Computed values

| Formula | Case | Theory | Remark | Adsorption energy before reaction (negative if bound) [eV] | ΔE<sub>rxn</sub> (separated reactants → separated products) [eV] | Reaction energy with products still adsorbed, relative to the separated reactants [eV] | Desorption energy of the gaseous reaction product [eV] |
|---|---|---|---|---|---|---|---|
| α-cristobalite SiO2(101) with 4.9 F per nm² | ligand transfer F* + HBr → Br* + HF, which hands Br to a top Si atom (originally bonded to 3 O and 1 F), 1.63 nm² cell | rev-vdW-DF2//r2SCAN+rVV10 | not checked against measurements | -0.18 | 0.55 | 0.40 | 0.14 |